{"compound": "monoclinic cadmium mercury zinc sulfide CdHg2Zn5S8", "space_group": "Pm", "method": "PET-OMat-S (machine-learned potential)", "polycrystalline shear wave velocity [km s⁻¹]": 2.183, "Θ_D (elastic) [K]": 258.1}
{"compound": "VMoH", "space_group": "Cm", "method": "AM05", "polycrystalline shear wave velocity [km s⁻¹]": 3.420, "Θ_D (elastic) [K]": 525.0}
{"compound": "triclinic niobium tantalum vanadium selenide NbTa2VSe8", "space_group": "P-1", "method": "PET-OMat-S (machine-learned potential)", "remark": "not the ground state", "polycrystalline shear wave velocity [km s⁻¹]": 2.611, "Θ_D (elastic) [K]": 304.0}
{"compound": "cubic La-Ac compound La3Ac", "space_group": "Pm-3m", "method": "PET-OMat-S (machine-learned potential)", "polycrystalline shear wave velocity [km s⁻¹]": 1.215, "Θ_D (elastic) [K]": 119.2}
{"compound": "monoclinic Pt3Pd3Si2Ge", "space_group": "Pm", "method": "PET-OMat-S (machine-learned potential)", "polycrystalline shear wave velocity [km s⁻¹]": 2.002, "Θ_D (elastic) [K]": 272.5}
{"compound": "monoclinic indium gallium aluminum antimonide InGaAlSb3", "space_group": "Pm", "method": "PET-OMat-S+D3(BJ) (machine-learned potential)", "polycrystalline shear wave velocity [km s⁻¹]": 2.149, "Θ_D (elastic) [K]": 227.3}
{"compound": "cubic aluminum indium nitride AlIn3N4", "space_group": "P-43m", "method": "optB88-vdW", "polycrystalline shear wave velocity [km s⁻¹]": 3.124, "Θ_D (elastic) [K]": 423.7}
{"compound": "Ga2Al2SiO8", "space_group": "C2/m", "method": "GGA-PBE", "polycrystalline shear wave velocity [km s⁻¹]": 4.717, "Θ_D (elastic) [K]": 719.7}
{"compound": "trigonal magnesium tin lead bromide MgSnPbBr6", "space_group": "P312", "method": "PET-MAD-S 1.6+D3(BJ) (machine-learned potential)", "polycrystalline shear wave velocity [km s⁻¹]": 1.609, "Θ_D (elastic) [K]": 170.0}
{"compound": "Na4ZnCdS4", "space_group": "I222", "method": "GGA-PBEsol", "polycrystalline shear wave velocity [km s⁻¹]": 2.003, "Θ_D (elastic) [K]": 238.1}
{"compound": "trigonal cesium cadmium lead fluoride Cs3Cd2PbF9", "space_group": "P-3m1", "method": "PET-MAD-S 1.6+D3(BJ) (machine-learned potential)", "polycrystalline shear wave velocity [km s⁻¹]": 2.010, "Θ_D (elastic) [K]": 250.9}
{"compound": "Ba2SrZr3O9", "space_group": "P-3m1", "method": "rigid-ion Morse (force field)", "polycrystalline shear wave velocity [km s⁻¹]": 4.172, "Θ_D (elastic) [K]": 564.4}